According to PBEsol, Nb4CuAl in I422 (remark: without LO-TO splitting) has a highest phonon wavenumber at q = 0 (without LO–TO splitting) of 405 1/cm.
According to r2SCAN, K2Mg2Si2O7 in P-31m (at 4.5 GPa) (remark: without LO-TO splitting) has a highest phonon wavenumber at q = 0 (without LO–TO splitting) of 968 1/cm.
According to PBEsol, CoBi2O6 in P-31m (under uniaxial strain of +2.4% in the [0001] direction, other dimensions fixed) (remark: doubtful: the cells may be in different spin or electronic states, so their differences needn't come from the stated change; without LO-TO splitting) has a highest phonon wavenumber at q = 0 (without LO–TO splitting) of 476 1/cm.
At the r2SCAN level, CsRbCdZn2O4 in Cm (remark: without LO-TO splitting) shows a highest phonon wavenumber at q = 0 (without LO–TO splitting) of 484 1/cm.
According to r2SCAN, CuCd2AlS4 in I-4 (remark: without LO-TO splitting) has a highest phonon wavenumber at q = 0 (without LO–TO splitting) of 435 1/cm.
At the r2SCAN level, CdZnSeTe in I212121 (at 8 GPa) (remark: without LO-TO splitting) shows a highest phonon wavenumber at q = 0 (without LO–TO splitting) of 249 1/cm.
At the AM05 level, pyrite-type GeN2 (remark: without LO-TO splitting) shows a highest phonon wavenumber at q = 0 (without LO–TO splitting) of 1006 1/cm.
According to r2SCAN, KRhO2 in Fd-3m (remark: without LO-TO splitting) has a highest phonon wavenumber at q = 0 (without LO–TO splitting) of 562 1/cm.